Simulation summary

At the r2SCAN level, MnFeGa in P6_3/mmc, no. 194 shows a DOS at EF of 0.218 per eV per atom.